Calculated properties

According to PBE+D3(BJ), CuPt-ordered Ga$_{0.5}$Al$_{0.5}$As (-1% isotropic strain within the (0001) plane) has a calculated band gap of 0.93 eV.

At the DFT-PBEsol level, Ge$_3$Si$_{11}$ (Imm2) (+1.5% strain applied along the [100] axis) (remark: doubtful: the gap is so narrow that the bands may be inverted) shows an electron effective mass m* of 0.30 m_0.

At the PET-OMAD-S (machine-learned potential) level, B2 MgAg (uniaxial ε_[110] = +3%, ε$_⊥$ = 0) shows a frequency of the lowest Γ-point optical mode (negative values denote imaginary frequencies) of 185.4 cm⁻¹.

According to DFT-PBE, CdMg3O4 (Cm) has a directionally averaged hole effective mass (harmonic mean) of 1.102 m_0.